Computed values

PBE run on Cl6 Mn1 Na2 [P42/mnm, tetragonal] finished: largest atomic moment = 2.72 μB, magnetisation = 0.00 T, lead of parallel spins over the best other order = 0.0 meV per magnetic atom
r²SCAN+U run on Ni1 O3 Sc1 [Cmcm, orthorhombic] finished: largest atomic moment = 1.08 μB, magnetisation = 0.00 T, size of the spin polarisation at Fermi level = 0.0 %, lead of parallel spins over the best other order = -38 meV per magnetic atom